| Formula | Space group | Case | Theory | Workfunction [eV] |
|---|---|---|---|---|
| Ce5Tl3 | I4/mcm | (110) surface, ending in half a plane of Tl over 2 Ce | r2SCAN | 3.30 |